{"compound": "SnInSb", "space_group": "No. 160", "system": "Tl incorporated on the In sublattice (site 1 of 2), on 1 of 8 sublattice sites", "method": "r2SCAN+SOC", "substitution energy [eV]": 0.05}
{"compound": "Cu2Pd9Mg", "space_group": "No. 123", "system": "Zn incorporated on the Cu sublattice, on 1 of 8 sublattice sites", "method": "GGA-PBEsol", "substitution energy [eV]": -1.00}
{"compound": "cuprous mercuric iodide", "space_group": "No. 111", "system": "S incorporated on the I sublattice, on 1 of 16 sublattice sites", "method": "HSE06", "remark": "doubtful: it includes the strain energy of another functional's geometry", "substitution energy [eV]": 1.47}
{"compound": "TiWO4", "space_group": "No. 26", "system": "F incorporated on the O sublattice (next to 2 W), on 1 of 16 sublattice sites", "method": "MS-PBEl", "remark": "doubtful: it includes the strain energy of another functional's geometry", "substitution energy [eV]": 1.36}
{"compound": "Ni5Nb3Sb5", "space_group": "No. 1", "system": "Mo incorporated on the Nb sublattice (site 1 of 2), on 1 of 6 sublattice sites", "method": "GGA-PBEsol", "substitution energy [eV]": 1.48}
{"compound": "FeMnGe", "space_group": "No. 59", "system": "Al incorporated on the Fe sublattice, on 1 of 8 sublattice sites", "method": "r2SCAN+rVV10", "remark": "doubtful: it includes the strain energy of another functional's geometry", "substitution energy [eV]": 0.66}
{"compound": "Al3CuY2", "space_group": "No. 156", "system": "Ni incorporated on the Cu sublattice, on 1 of 4 sublattice sites", "method": "GGA-PBEsol", "substitution energy [eV]": -0.07}
{"compound": "Fe3Ni13", "space_group": "P-6m2", "system": "Co substituting for Ni (next to 12 Ni), 1 in 39", "method": "GGA-PBEsol", "substitution energy [eV]": -0.02}
{"compound": "MgHgSeTe", "space_group": "No. 160", "system": "In incorporated on the Hg sublattice, on 1 of 7 sublattice sites", "method": "SevenNet-l3i5 (machine-learned potential)", "substitution energy [eV]": -0.58}
{"compound": "half-Heusler RhScTe", "system": "Ir incorporated on the Rh sublattice, on 1 of 8 sublattice sites", "method": "r²SCAN", "substitution energy [eV]": 0.55}
{"compound": "PtZrSSe3", "system": "Sn incorporated on the Zr sublattice in a sheet, on 1 of 6 sublattice sites", "method": "HSE06", "remark": "doubtful: it includes the strain energy of another functional's geometry", "substitution energy [eV]": 3.38}
{"compound": "NiB", "space_group": "Cmcm", "system": "F substituting for B, 1 in 12", "method": "r²SCAN", "substitution energy [eV]": 0.50}